Calculated properties

C7H7NO5 (No. 14)
functional: HSE06
theoretical lowest direct bandgap: 4.89 eV
theoretical energy gap including spin-orbit interaction: 4.78 eV